Computed values

When the Cu interstitial (Cu(i)) in ScIrO4 [P21/c, No. 14] is calculated with r2SCAN, the ΔV on adding one Cu atom is 8.9 Å³ and the M_tot(host cell + one Cu atom) − M_tot(host cell) is 1.11 Bohr magnetons. When CdZn3Se4 [P-43m] is calculated with r2SCANh, the formation energy is -0.9 eV atom⁻¹. When NaCH2ON5·2H2O [C2/c, No. 15] is calculated with r2SCAN, the formation energy is -0.5 eV atom⁻¹. We ran band alignment in G0W0 (on r2SCAN's bands) on Na3BiO4 (10-1) [P2/c, No. 13] and found that its G0W0 ionization potential is 6.82 eV, its electron affinity χ at the G_0W_0 level is 3.52 eV, its conduction-band margin for H₂ generation at pH 7 from one-shot GW is 0.51 eV, its OER overpotential χ(O₂) supplied by the G₀W₀ valence band edge at pH 7 is 1.57 eV and its limiting driving force for water splitting at pH 7 on the most stable surface (G0W0) is 0.51 eV. We ran r2SCAN on Ir2VSn [I4/mmm, No. 139] and found that its total magnetic moment per atom is 0.0 μ_B/atom. When Bi7CrRu16O48 [P-31m] is calculated with r2SCAN, the total magnetic moment per atom is 0.0 μ_B/atom. When Nd2Cd7 [P-3m1, No. 164] is calculated with r2SCAN, the crystal density is 8.32 g/cm3, the decomposition energy (negative if stable) is 56 meV/atom and the DOS(EF) is 0.30 per eV per atom. When HfAuAl [P-6m2, No. 187] is calculated with r2SCAN, the formation energy is -0.6 eV atom⁻¹. We ran r2SCAN on Ti4Ta2Nb5 (01-1) [P-1, No. 2] and found that its γ_surf is 2.2 J/m². We ran r2SCAN on Y15TiSe16S16 [C2, No. 5] and found that its incompressibility is 56 GPa. When byströmite (magnesium antimonate) is calculated with G0W0 from r2SCAN, the calculated difference between the direct and fundamental G0W0 band gaps without excitonic effects is 0.00 eV. We ran r2SCAN+rVV10 on In2GeSe [I-42d, No. 122] (face: (0 0 1)) and found that its minimum surface energy among terminations of the (001) plane is 0.64 J/m². We ran r2SCAN on Na2Se2O7 (100) [P-1, No. 2] and found that its ionization potential is 8.0 eV. We ran r2SCAN on the (011) surface of MoAl2 [Fddd] and found that its γ_surf is 1.9 J/m². When In3AlP4 (331) [P-43m, No. 215] is calculated with r2SCAN+rVV10 (remark: may be polar), the γ_surf is 1.1 J/m². When CsCl-type thallium iodide is calculated with r2SCAN+rVV10, the formation energy is -0.7 eV atom⁻¹. In experiments on TlI (orthorhombic, Cmcm), the formation enthalpy is -123 kJ/mol (298 K). When MgPtO3 [R-3, No. 148] is calculated with G0W0 from r2SCAN, the calculated difference between the direct and fundamental G0W0 band gaps without excitonic effects is 0.11 eV. We ran DD-r2SCANH with spin-orbit coupling on Cu4Mo5O17 [P-1, No. 2] and found that its DD-r²SCANH direct–fundamental gap difference Eg,dir − Eg is 0.02 eV. We ran r2SCAN on Zn2SiS4 [I-42m, No. 121] and found that its average volume per atom is 21 A^3/atom. We ran r2SCAN on Zr8O2N3 [C2/m, No. 12] and found that its incompressibility is 183 GPa. We ran r2SCAN on Co6Zn2CN [P4/mmm, No. 123] and found that its incompressibility is 221 GPa. When Eu5Pt2 [C2/c] is calculated with r2SCAN, the incompressibility is 36 GPa. When YMg4Ga2 [P42/mnm] is calculated with r2SCAN, the formation energy is -0.3 eV atom⁻¹. We ran r2SCAN on the (-221) surface of MnFe4Ga [P-1] and found that its E_vac − EF is 4.6 eV.